First-principles data

When ordered Ba0.5Ca0.5ZrO3 (I-42m) is calculated with DFT-LDA, the volume is 13.4 Å³/atom. We ran DFT-LDA on SnZnSeTe (R3m) and found that its volume is 25.0 Å³/atom. When VFeCoGe (F-43m) is calculated with PET-OMat-S (machine-learned potential), the volume is 11.9 Å³/atom. When a two-dimensional structure of CdBiSbTe4 (cell parameters taken from MnBiSbTe4) is calculated with DFT (PBE), the ionization energy is 4.73 eV.